DFT (r2SCAN) gives SrLaGaO4 (space group I4mm) a mean Bader charge (Sr) of 1.58 e, a mean Bader charge (La) of 2.12 e, a mean Bader charge (Ga) of 1.98 e and a mean Bader charge (O) of -1.42 e.
DFT (r2SCAN) gives scheelite-type rubidium periodate a mean Bader charge (Rb) of 0.91 e, a mean Bader charge (I) of 3.39 e and a mean Bader charge (O) of -1.08 e.
DFT (r2SCAN) predicts that TaNbO5 (space group Cc) has a mean Bader charge (Ta) of 3.07 e, a mean Bader charge (Nb) of 2.85 e and a mean Bader charge (O) of -1.19 e.
DFT (r2SCAN) gives Ti2Ge (space group #189) a states at the Fermi level of 0.54 per eV per atom.
r2SCAN+rVV10 predicts that ordered Hg0.125Cd0.875Te (space group #216) has a distance to the next valence band of 0.00 eV.
hybrid DFT (HSE06) gives ScCeCl5 (space group #11) a theoretical band gap of 0.88 eV.
DFT (r2SCAN) predicts that SnZn3Ca2 (space group #69) has a field gradient Vzz (Sn) of 6.21 ×10²¹ V/m² and a field gradient's asymmetry (Sn) of 0.07.
r2SCAN+U shifted to the HSE06 gap predicts that Os3MnLa5O16 (space group #2) has a refractive index at 589 nm (at 46° from a) of 2.55, a refractive index at 589 nm (at 40° from b) of 2.68 and a refractive index at 589 nm (at 15° from c) of 2.91.
DFT (r2SCAN) gives ZnTaTi2C (space group #123) a states at the Fermi level of 0.67 per eV per atom.
DFT (r2SCAN) gives MgSc2TaN4 (space group P2/m) a colour CIELAB (L*) of 43, a colour CIELAB (a*) of 6, a colour CIELAB (b*) of -23 and a colour CIELAB (C*) of 24.
DFT (r2SCAN) predicts that L11 PdAg (space group R-3m) (remark: metallic, and in good metals electrons carry most of the heat) has an electronic thermal conductivity by Wiedemann Franz at 300 K of 260 W/(m K), a bulk over shear modulus of 2.98, a longitudinal sound speed of 4.30 km/s, a transverse sound speed of 2.07 km/s, a mean sound speed of 2.33 km/s, a Debye temperature of 275 K and a minimum lattice thermal conductivity of 0.74 W/(m K).
DFT (r2SCAN) gives Sr3Ag2Sn4 (space group C2/m) a unscreened plasma energy of free electrons of 2.85 eV, a least unscreened plasma energy over polarisations of 2.07 eV, a lowest plasmon of 11.26 eV, a sunlight absorbed by an opaque piece of 55 %, a daylight through a 10 nm film of 28 % and a width of hyperbolic range of 0.00 eV.
r2SCAN+rVV10 gives C20H15NS (space group P21) an electron mass (at 8° from the normal to the bc plane) of 4.5 m_e, an electron mass (along b) of 7.2 m_e and an electron mass (at 8° from c) of 9.0 m_e.
DFT (r2SCAN) predicts that Ga2Sc5 (space group #72) has a resistivity times mean free path along worst axis of 33.5 ×10⁻¹⁶ Ω m² and a spin polarisation of current of -2 %.
hybrid DFT (HSE06) gives MoFeSr3O7 (space group #107) a theoretical least direct gap of 1.37 eV.
r2SCAN+rVV10 gives Ba5Bi2OS (space group P4/mmm) a quadrupole coupling size (O) of 3.43 MHz, a highest NQR line (O) of 1.03 MHz, a field gradient Vzz (S) of -5.63 ×10²¹ V/m², a field gradient's asymmetry (S) of 0.00, a quadrupole coupling size (S) of 9.45 MHz and a highest NQR line (S) of 4.72 MHz.
r2SCAN+rVV10 gives RhBa6As2Cl3 (space group #12) an electron effective mass of 3.20 m_e.
DFT (r2SCAN) predicts that MgRh2Ge (space group P4/mmm) has a plasma frequency of 3.47 eV, a rms Fermi velocity of 3.83 ×10⁵ m/s, a resistivity times mean free path of 21.2 ×10⁻¹⁶ Ω m², a lowest plasma frequency of 2.98 eV, a highest plasma frequency of 4.29 eV and a resistivity times mean free path along best axis of 13.4 ×10⁻¹⁶ Ω m².
hybrid DFT (HSE06) predicts that C4H14CoN2O6P2 (space group #15) has a theoretical band gap of 5.35 eV.
DFT (r2SCAN) predicts that PtRu (space group #59) has a volume of 14.4 Å³/atom.
r2SCAN shifted to the HSE06 gap gives CaAgPdF6 (space group C2/c) a theoretical onset above band gap of 0.03 eV, an onset of direct absorption at 10 per μm of 2.08 eV, a direct absorption at 589 nm of 11 per μm and an efficiency of an ideal solar cell 0.5 μm thick by direct absorption of 25.7 %.
DFT (r2SCAN) predicts that NiCuS2 (space group #31) has a colour CIELAB (L*) of 80, a colour CIELAB (a*) of 1, a colour CIELAB (b*) of 10 and a colour CIELAB (C*) of 10.
r2SCAN+rVV10 gives In2Mg3I8 (space group #12) an electrons per atom (filled shells, In 5s) of 2.0, a band centre from the valence band top (filled shells, In 5s) of -2.81 eV, an electrons per atom (filled shells, In 5p) of 0.9, an electrons per atom (filled shells, I 5p) of 5.5 and a band centre from the valence band top (filled shells, I 5p) of -2.27 eV.
r2SCAN+rVV10 predicts that Np3K2CsS8 (space group #7) has an electron effective mass of 5.80 m_e.
r2SCAN+rVV10 shifted to the HSE06 gap predicts that C5H8ClN3 (space group #12) has a refractive index at 589 nm (at 8° from c) of 1.56, a refractive index at 589 nm (nearly perpendicular to the bc plane) of 1.93 and a refractive index at 589 nm (along b) of 2.06.
r2SCAN+rVV10 predicts that LiTl2GeCl5 (space group Cmc21) has a field gradient Vzz (Li) of 0.098 ×10²¹ V/m², a field gradient's asymmetry (Li) of 0.15, a quadrupole coupling size (Li) of 0.094 MHz, a highest NQR line (Li) of 0.047 MHz, a field gradient Vzz (Ge) of -6.35 ×10²¹ V/m² and a field gradient's asymmetry (Ge) of 0.28.
DFT (r2SCAN) gives TaCsB2O6 (space group #31) an electron density of states mass of 0.81 m_e, an effective density of conduction states at 300 K of 1.8e+19 per cm³, a distance to the next conduction band of 0.27 eV, a hole mass of 2.6 m_e, a hole density of states mass of 5.7 m_e and an effective density of valence states at 300 K of 3.4e+20 per cm³.
DFT (r2SCAN) gives PdCe3S6 (space group #36) a nearest neighbours (Pd–S) of 2.38 Å and a nearest neighbours (Ce–S) of 2.73 Å.
DFT (r2SCAN) gives AgNiTi4 (space group #123) a states at the Fermi level per eV per atom of its element (Ti 3d) of 0.66, a states at the Fermi level per eV per atom of its element (Ni 3d) of 0.49 and a states at the Fermi level per eV per atom of its element (Ag 4d) of 0.055.
r2SCAN+U predicts that ZnFe2P2O8 (space group #15) has a volume of 11.2 Å³/atom.
hybrid DFT (HSE06) gives Ti4Mg2O9 (space group #165) a sizes of the largest moments within atomic spheres (Ti) of 0.41 μB.
DFT (r2SCAN) gives ordered Ag2In2.5Ga0.5 (space group #12) a states at the Fermi level per eV per atom of its element (Ag 4d) of 0.046, a states at the Fermi level per eV per atom of its element (In 5s) of 0.12, a states at the Fermi level per eV per atom of its element (In 5p) of 0.36, a states at the Fermi level per eV per atom of its element (Ga 4s) of 0.11 and a states at the Fermi level per eV per atom of its element (Ga 4p) of 0.33.